Simulation summary

| compound | case | method | remark | E_diss at 0 K [eV] |
|---|---|---|---|---|
| fragmentation of gas-phase MoBr2(CO)3⁺ to CO⁺ and neutral MoBr2(CO)2 | - | ωB97M-V//ωB97X-D3(BJ) | not checked against measurements | 7.03 |
| fragmentation of gas-phase GaCl(OH)⁺ to OH⁺ and neutral GaCl | - | ωB97M-V//ωB97X-D3(BJ) | not checked against measurements | 6.99 |
| O⁺ elimination from ReO2F⁺ in vacuum to yield ReOF | - | ωB97M-V//ωB97X-D3(BJ) | not checked against measurements | 10.21 |
| gas-phase dissociation Ta(NtBu)Cl⁺ → Ta(NtBu)⁺ + Cl | - | ωB97M-V//ωB97X-D3(BJ) | not checked against measurements; a ground state's spin is unsure; spin-contaminated | 4.44 |
| the gas-phase dissociation IrClBr⁺ → IrBr + Cl⁺ | - | ωB97M-V//ωB97X-D3(BJ) | not checked against measurements; a ground state's spin is unsure | 6.95 |
| reaction Al(SH)⁺(g) → Al⁺(g) + SH(g) | - | ωB97M-V//ωB97X-D3(BJ) | not checked against measurements | 1.07 |
| reaction CoI⁻(g) → Co(g) + I⁻(g) | - | ωB97M-V//ωB97X-D3(BJ) | not checked against measurements; a ground state's spin is unsure | 1.45 |
| anion dissociation (RhBr4⁻ → RhBr3⁻ + Br, gas phase) | - | ωB97M-V//ωB97X-D3(BJ) | not checked against measurements; unsure, as CCSD(T) disagrees; a ground state's spin is unsure | 1.83 |
| gas-phase dissociation AlMe3(CO)⁺ → AlMe2(CO) + CH3⁺ | - | ωB97M-V//ωB97X-D3(BJ) | not checked against measurements | 4.25 |
| gas-phase dissociation dmap⁺ (rearranged) → (CH3)2NCH2CHCH3⁺ (rearranged) + O | parent molecule: 1-dimethylamino-2-propoxyl radical | ωB97M-V//ωB97X-D3(BJ) | not checked against measurements | 4.08 |
| I⁺ elimination from SiHFBrI⁺ in vacuum to yield SiHFBr | - | ωB97M-V//ωB97X-D3(BJ) | not checked against measurements | 3.64 |
| anion bond dissociation (BBr⁻ → Br + B⁻, gas phase) | - | ωB97M-V//ωB97X-D3(BJ) | not checked against measurements | 4.19 |